r2SCAN meta-GGA gives CoTiGe (P-62m, hexagonal) a cell volume per atom of 13.7 A^3/atom.